First-principles data

Pb7S4Se3 (C2/m), S_{Se}⁰ defect (site 1 of 2), 42-atom cell by HSE06 -> average outward displacement of the defect's nearest neighbors -0.059 Å, maximum change in position of a host atom 0.060 Å
Sn3GeSi6 (Cm), neutral Si vacancy (site 5 of 6), 30-atom cell by GGA-PBEsol -> average outward displacement of the defect's nearest neighbors -0.433 Å, maximum change in position of a host atom 1.267 Å
Sn3CuRh4La2 (P-4m2), Sn_{Rh}⁰ defect (site 3 of 3), 30-atom cell by r²SCAN -> average outward displacement of the defect's nearest neighbors 0.218 Å, maximum change in position of a host atom 0.423 Å
Ag7Au4 (P-6m2), V_{Au}⁰ defect (11-fold site), 33-atom cell by r²SCAN -> average outward displacement of the defect's nearest neighbors -0.080 Å, maximum change in position of a host atom 0.115 Å